SevenNet-0 (machine-learned potential) predicts that Y2BiSbTe6 in Pm, monoclinic has an incompressibility of 37 GPa. N12 predicts that RhCu7 in P4/mmm has a heat of formation of 0.01 eV atom⁻¹. PBEsol predicts that B7P2Bi3Sb2 in R3m (at 7.5 GPa) has a lowest zone-center optical phonon frequency (negative if imaginary) of 41.05 cm-1. PBEsol gives ordered CuGa0.5In1.5 in P-4m2, tetragonal (remark: without LO-TO splitting) a maximum zone-center phonon frequency (no LO-TO splitting) of 193 cm-1. r2SCAN gives SrLaO4 in Cm, monoclinic (biaxially strained by +1.5% in the (100) plane) a V/N of 16.4 Å³ per atom. HSE06 predicts that BAlAs2 in Pmm2, orthorhombic (biaxially strained by +3% in the (001) plane) has a theoretical VBM–CBM gap of 0.80 eV. PBE0-1/3 gives Cu2S3 in Fdd2, orthorhombic a theoretical minimum direct band gap of 3.098 eV. r2SCAN+rVV10 predicts that ReSeTe in P3m1, trigonal has a V/N of 22.3 Å³ per atom. HSE06 predicts that FeCo2NiB2 in Fmm2, orthorhombic has a V/N of 9.1 Å³ per atom. PBEsol gives FePdNi4 in F-43m, cubic an elastic constant C44 of 106.4 GPa, a maximum atom-resolved spin moment of 3.093 μ_B, a Poisson's ratio from the Hill-averaged bulk and shear moduli of 0.298, an aggregate compressional wave velocity VP of 5.919 km/s, a polycrystalline shear wave velocity of 3.175 km/s and a Debye characteristic temperature from elastic data of 467.2 K. HSE12 gives HgBr3 in C2 (remark: doubtful: it relaxed to a cell whose proportions differ from the given one's by over 8%; without LO-TO splitting) a maximum zone-center phonon frequency (no LO-TO splitting) of 182 cm-1. PBEsol+DMFT gives Y3Ru2Ag in P4/mmm, tetragonal a maximum long-time d-shell magnetic moment in the paramagnetic phase of 0.047 μ_B, a largest instantaneous d-shell moment m_inst of 1.451 μ_B and a QP mass enhancement of 1.072. MACE-MPA-0 (machine-learned potential) gives LuGeS in P4/nmm, tetragonal an incompressibility of 91 GPa. r2SCAN predicts that Li2LaLuTe4 in P2/m, monoclinic has a directional harmonic mean hole mass ⟨1/mh*⟩⁻¹ of 0.579 m₀. MACE-MPA-0 (machine-learned potential) predicts that K2MgGeS4 in I-42m, tetragonal has a lowest zone-center optical phonon frequency (negative if imaginary) of 67.17 cm-1. LDA predicts that NiSe2 (nickel diselenide) in P-3m1, trigonal (remark: without LO-TO splitting) has a maximum zone-center phonon frequency (no LO-TO splitting) of 275 cm-1.